First-principles data

sX-LDA predicts that SrPtP6 [C2/m] has a volume of 20.5 Å^3/atom. r2SCAN+D3(BJ) gives C8H10S4 [P2_1] a volume of 11.3 Å^3/atom.